Computed values

crystal & symmetry & method & theoretical density [g cm⁻³] & E$_{compound}$ − E$_{competing}$ phases [meV atom⁻¹] & cohesive energy per atom [eV atom⁻¹] \\
\hline
monoclinic Ge$_{3}$As$_{2}$P & C2/m & r²SCAN & 4.57 & 1 & 3.51 \\